Computed values

Compound & Symmetry & Functional & Lowest zone-centre optic mode frequency (negative when imaginary) [cm^-1] \\
\hline
TaSiCSn & P3m1, No. 156 & PET-MAD-S 1.6 (machine-learned potential) & -36.26 \\